compound & space group & system & functional & remark & result \\
\hline
Co$_{4}$PtNi$_{4}$ & I4/mmm & - & PBEsol & - & density of states within about 0.2 eV of the Fermi energy 0.954 states/eV per atom; spin polarization P close to the Fermi level -62.06 %; Hill-averaged shear modulus G$_{H}$ 114.7 GPa; VRH-averaged elastic modulus E 296.9 GPa; C$_{11}$ 427.6 GPa; C$_{12}$ 105.2 GPa \\
Zr$_{2}$Pd$_{2}$Au & Cmcm & - & BEEF-vdW & - & density of states within about 0.2 eV of the Fermi energy 0.716 states/eV per atom \\
Ti4AgZn & - & (110) film, about 8 Å thick, with Au for the outermost Ag & HSE06 & - & density of states within about 0.2 eV of the Fermi energy 0.392 states/eV per atom; spin polarization P close to the Fermi level 18.41 %; largest on-site spin moment 1.157 μ_B \\
Pt$_{4}$NiAg & P4/mmm & (110) surface, 7.8 Å thick film & BEEF-vdW & - & density of states within about 0.2 eV of the Fermi energy 1.333 states/eV per atom; spin polarization P close to the Fermi level -28.28 %; largest on-site spin moment 0.793 μ_B \\
Ti2WRh & P4/mmm & (110) surface, 4.4 Å film & r2SCAN & - & density of states within about 0.2 eV of the Fermi energy 1.358 states/eV per atom \\
Co$_{3}$PtPd$_{2}$ & C2/m & - & HSE06 & - & density of states within about 0.2 eV of the Fermi energy 0.253 states/eV per atom; spin polarization P close to the Fermi level -9.93 %; largest on-site spin moment 2.354 μ_B \\
Y$_{3}$Ni$_{2}$AuIn$_{3}$ & P-62m & (10-10) surface, 13.0 Å thick film & PBEsol & doubtful & density of states within about 0.2 eV of the Fermi energy 0.796 states/eV per atom \\
Zr$_{6}$GeSb$_{2}$ & P-62m & - & PBEsol & - & density of states within about 0.2 eV of the Fermi energy 0.445 states/eV per atom; Hill-averaged shear modulus G$_{H}$ 62.74 GPa; VRH-averaged elastic modulus E 161.4 GPa; C$_{11}$ 213.1 GPa; C$_{12}$ 97.02 GPa; C$_{13}$ 82.63 GPa \\
ZrVGe & I4/mmm & (001) surface, 21.6 Å thick film & PBEsol & - & density of states within about 0.2 eV of the Fermi energy 0.654 states/eV per atom \\
ZrTaSi & - & film with its surfaces parallel to the (001) planes, ~7 Å thick, indexed on the ordered crystal's axes, outermost Zr replaced by Nb & PBEsol & - & density of states within about 0.2 eV of the Fermi energy 0.563 states/eV per atom \\
TiPdNiGa & F-43m & (110) surface, 8.5 Å film & PBEsol & - & density of states within about 0.2 eV of the Fermi energy 0.759 states/eV per atom \\
Hf2ZrTiN4 & R-3m & (11-20) surface, 7.9 Å film & r2SCAN & - & density of states within about 0.2 eV of the Fermi energy 0.504 states/eV per atom \\
Zr$_{5}$Fe$_{4}$Co & P4/mmm & - & r2SCAN & - & density of states within about 0.2 eV of the Fermi energy 0.796 states/eV per atom; spin polarization P close to the Fermi level -23.29 %; largest on-site spin moment 1.832 μ_B \\
Zr$_{3}$Ir$_{2}$RhAl$_{3}$ & P-62m & (10-10) surface, 6.1 Å thick film & HLE17 & - & density of states within about 0.2 eV of the Fermi energy 0.756 states/eV per atom \\
Mg$_{5}$In & Amm2 & (100) surface, 9.7 Å thick film & LDA & doubtful & density of states within about 0.2 eV of the Fermi energy 0.442 states/eV per atom \\
LaCuGa & P-62m & (10-10) surface, 18.2 Å thick film & r2SCAN & - & density of states within about 0.2 eV of the Fermi energy 0.657 states/eV per atom \\
TiNiAl2 & Cmcm & (001) surface, 9.4 Å film & HSE06 & - & density of states within about 0.2 eV of the Fermi energy 0.500 states/eV per atom \\
D019 Fe$_{3}$Ga & P6$_{3}$/mmc & (10-10) surface, 13.2 Å thick film & HSE06 & - & density of states within about 0.2 eV of the Fermi energy 0.317 states/eV per atom; spin polarization P close to the Fermi level -24.40 %; largest on-site spin moment 3.048 μ_B \\
Y2AuZn & Fm-3m & (110) surface, 5.0 Å film & PBEsol & - & density of states within about 0.2 eV of the Fermi energy 1.064 states/eV per atom \\
TiTaC & P3m1 & (11-20) surface, 7.6 Å film & optB88-vdW & - & density of states within about 0.2 eV of the Fermi energy 0.755 states/eV per atom \\
LaPtGe$_{2}$ & Cmcm & (001) surface, 8.8 Å thick film & HISS & - & density of states within about 0.2 eV of the Fermi energy 0.310 states/eV per atom \\
AuAg & P-6m2 & - & WC & - & density of states within about 0.2 eV of the Fermi energy 0.288 states/eV per atom; average v$_{F}$ 12.99 10⁵ m/s \\
CoAg3Cu2 & C2/m & - & PBEsol & - & density of states within about 0.2 eV of the Fermi energy 0.764 states/eV per atom; spin polarization P close to the Fermi level -61.52 %; largest on-site spin moment 1.552 μ_B \\
Mg3Y3PtPd2 & P-62m & (10-10) surface, 19.0 Å film & r2SCAN & - & density of states within about 0.2 eV of the Fermi energy 0.743 states/eV per atom \\
L12 TiIr3 & Pm-3m & (311) surface, 5.8 Å film & PBEsol & - & density of states within about 0.2 eV of the Fermi energy 1.008 states/eV per atom \\
Ca$_{3}$AgGa$_{3}$Sn$_{2}$ & P-62m & - & MS-B86bl & - & density of states within about 0.2 eV of the Fermi energy 0.251 states/eV per atom \\
NaLi$_{2}$CrO$_{4}$ & I-42m & (100) surface, 5.0 Å thick film & PBEsol & - & density of states within about 0.2 eV of the Fermi energy 0.418 states/eV per atom; spin polarization P close to the Fermi level 100 %; largest on-site spin moment 0.760 μ_B \\
Fe2PdNi6 & C2/m & (001) surface, 7.1 Å film & HSE06 & - & density of states within about 0.2 eV of the Fermi energy 0.263 states/eV per atom; spin polarization P close to the Fermi level -8.99 %; largest on-site spin moment 3.426 μ_B \\
Pd$_{3}$Ni & P6$_{3}$/mmc & - & LDA & - & density of states within about 0.2 eV of the Fermi energy 2.072 states/eV per atom; spin polarization P close to the Fermi level -59.43 %; largest on-site spin moment 0.848 μ_B \\
Co$_{5}$Ni$_{2}$ & - & film with its surfaces parallel to the (001) planes, approximately 11 Å thick, {210} in cubic notation, with ruthenium replacing the outermost cobalt & HSE06 & doubtful: the run may have ended in a false, metastable or unconverged electronic or spin state & density of states within about 0.2 eV of the Fermi energy 0.308 states/eV per atom; spin polarization P close to the Fermi level -25.34 %; largest on-site spin moment 2.139 μ_B \\
SrCuO$_{2}$ & - & film with its surfaces parallel to the (100) planes, ~9 Å thick & PBEsol & - & density of states within about 0.2 eV of the Fermi energy 0.255 states/eV per atom \\
Ti3Cu4Al2 & P-3m1 & (11-20) surface, 6.4 Å film & r2SCAN & - & density of states within about 0.2 eV of the Fermi energy 0.556 states/eV per atom; spin polarization P close to the Fermi level 1.79 %; largest on-site spin moment 0.981 μ_B \\